First-principles data

Task: estimate the HSE06 result for a (110) film of CaY2Ru (about 10 Å thick (on the ordered crystal's own axes), with Mg for the outermost Ca).
Answer: calculated band gap E_g 0.0 eV

Q: What does optB88-vdW give for a 2D slab of ordered W0.4Mo0.6S0.4Se1.6 (Cm, no. 8) (1-layer)?
A: The IP is 5.8 eV.

Task: estimate the PBEsol+DMFT result for BiMnCsCl6 (P312, no. 149).
Answer: max. long-lived d moment (PM state) 4.877 μ_B and largest instantaneous d-shell magnetic moment 4.889 μ_B

Task: estimate the HSE03 result for a Ca atom occupying a Ba lattice site in Sn2BaGe2 (I4/mmm, no. 139) (site fraction 1/5).
Answer: density of states within about 0.4 eV of the Fermi energy 0.357 states/eV per atom